DFT results

Formula  Space group  System  Method  Magnetic moment [μB/atom]
manganese distannide  I4/mcm  (101) surface plane, slab thickness = 6.2 Å  r2SCAN  1.0
Cr2GaC MAX phase  P63/mmc  (10-10) surface, 7.4 Å film  r2SCAN  0.9